First-principles data

r²SCAN gives Si2SbAsTe5 [P3m1] (P3m1 order with 10% unlike pairs) (remark: doubtful: it includes the strain energy of another functional's geometry) an enthalpy of formation of 0.1 eV per atom.
PBE+D3(BJ) gives CO2Sn2 [I-4m2, No. 119] an enthalpy of formation of -0.5 eV per atom.
GGA-PBEsol predicts that Mg4GeSiO8 [P3m1] has an enthalpy of formation of -2.6 eV per atom.
r²SCAN predicts that PbSi3C2Ge2 [P3m1] (remark: doubtful: it includes the strain energy of another functional's geometry) has an enthalpy of formation of 0.2 eV per atom.
PBE+D3(BJ) gives AsSe4V [P-6m2, No. 187] an enthalpy of formation of -0.2 eV per atom.
GGA-PBEsol predicts that AsBi [P6_3/mmc, No. 194] has an enthalpy of formation of 0.1 eV per atom.
GGA-PBE gives CSeTiZn [R3m, No. 160] an enthalpy of formation of 0.0 eV per atom.
GGA-PBE predicts that IrNiRu2 [P-6m2, No. 187] has an enthalpy of formation of 0.1 eV per atom.
MACE-MPA-0 (machine-learned potential) gives BiIn4Sb3 [Pmm2, No. 25] an enthalpy of formation of -0.1 eV per atom.
GGA-PBE predicts that TiTa [Cmmm] has an enthalpy of formation of 0.1 eV per atom.
r²SCAN predicts that Ta4WMo3N8 [C2/m] has an enthalpy of formation of -0.8 eV per atom.
PET-OMat-S (machine-learned potential) predicts that PdSn [Pm-3m] has an enthalpy of formation of -0.4 eV per atom.
PET-OMat-S (machine-learned potential) gives Ga2InNSb2 [P3m1, No. 156] an enthalpy of formation of 0.3 eV per atom.
GGA-PBE gives CNTaW [Pmm2, No. 25] an enthalpy of formation of -0.6 eV per atom.
PET-OMat-S (machine-learned potential) predicts that AuMn [Pm-3m, No. 221] (remark: not the ground state) has an enthalpy of formation of 0.0 eV per atom.
rev-vdW-DF2 gives AlGa3P2Sb2 [Cm] an enthalpy of formation of 0.0 eV per atom.
LAK gives Ca2GeO4 [P-3m1] (remark: doubtful: it includes the strain energy of another functional's geometry) an enthalpy of formation of -2.6 eV per atom.
r²SCAN gives half-Heusler HoNiSb an enthalpy of formation of -0.9 eV per atom.
optB88-vdW predicts that Fe2CoPtNi4 [Pmmm] (remark: doubtful: it includes the strain energy of another functional's geometry) has an enthalpy of formation of -0.1 eV per atom.
MACE-MPA-0+D3(BJ) (machine-learned potential) gives LaAsIn2O6 [P-3m1] an enthalpy of formation of -1.9 eV per atom.
r²SCAN predicts that GaGeSbTe4 [I-4m2] has an enthalpy of formation of 0.0 eV per atom.
LDA predicts that SrAg2Al2 [I4/mmm] has an enthalpy of formation of -0.3 eV per atom.
AM05 predicts that AgAu3O2 [R-3m, No. 166] has an enthalpy of formation of 0.1 eV per atom.
LDA gives AgCsF2 [R-3m, No. 166] an enthalpy of formation of -1.9 eV per atom.